Calculated properties

Compound & Symmetry & Case & Functional & Remark & Result \\
\hline
Ru3Co3Ni2Al4 & P2/m, #10 & (100) surface, 18.2-Å-thick slab & HSE06 & - & computed bandgap 0.00 eV \\
Ag7Cu3 & Amm2 & (010) surface, 4.0 Å film & HSE06 & - & work function Φ 4.40 eV \\
LaI3 & Cmcm & sheet, 3 layers & rVV10 & - & ionization potential 5.99 eV \\
Ca2CdI6 & C2/m, #12 & - & HSE06+D3 & - & volume 40.6 Å³ per atom \\
RuNbO4 & P-421m, #113 & (100) surface, 9.6-Å-thick slab & HISS & doubtful: it includes the strain energy of another functional's geometry & specific surface energy 1.09 J/m^2 \\
YBr3 & - & neutral bromine vacancy in a sheet, 32 atoms per supercell & HSEsol & doubtful: the cell's symmetry or starting geometry may have kept it from a lower structure & ionization potential 3.52 eV \\
RuFeP4 & P2/m, #10 & (110) surface, 4.9-Å-thick slab & r2SCAN & - & specific surface energy 0.96 J/m^2 \\
BaV2P2 & I4/mmm, #139 & - & HSE06 & - & density of states N(E) averaged over approximately E_F ± 0.4 eV 0.457 states/eV per atom \\
ordered Mg0.5Hg0.5Te0.25Se0.75 & Pm, #6 & - & PBEsol & - & volume 29.1 Å³ per atom \\
Ba2CuZn & P63/mmc, #194 & (10-11) surface, 11.2-Å-thick slab & PBEsol & - & specific surface energy 0.64 J/m^2 \\
RuIrPd & P3m1, #156 & - & PET-OMAD-S (machine-learned potential) & - & Hill-averaged shear modulus G_H 128.5 GPa; E_Hill 334.4 GPa; elastic stiffness constant C11 521.5 GPa; elastic stiffness constant C12 192.4 GPa; elastic stiffness constant C13 154.7 GPa; elastic stiffness constant C33 477.8 GPa \\
Ca5P3H & P63/mcm, #193 & neutral native calcium interstitial, 36 atoms per supercell & r2SCAN & doubtful: the result may have an error that comes from the set-up or the analysis & maximum host-atom displacement 3.182 angstrom \\